Calculated properties

Crystal & Space group & Case & Method & Result \\
\hline
HfO2 & Pca21 & N on O's site next to a vacancy of O, charge +3, at a 3-fold site of O, C1 symmetry & RPBE at r2SCAN's lattice & N-O bond distance at the defect site 1.530 Å \\
ordered Hf0.5Zr0.5O2 & Pc & substitutional strontium on the hafnium site paired with substitutional nitrogen on the oxygen site (Sr_Hf–N_O), polar ortho. phase, Hf and Zr (001) planes stacked alternately, O site of coordination number 4, net charge -1, C1 defect symmetry & HSE06 at r2SCAN's lattice & N-O bond distance at the defect site 1.502 Å \\
β-Ga2O3 & - & substitutional nitrogen on the oxygen site paired with substitutional lithium on the gallium site (N_O–Li_Ga), C1-symmetric configuration at the O (CN 3) and Ga (CN 4) positions, charge +1 & RPBE at r2SCAN's lattice & N-O bond distance at the defect site 1.285 Å; average Li–O bond length over 2 bonds to the defect Li 1.800 Å \\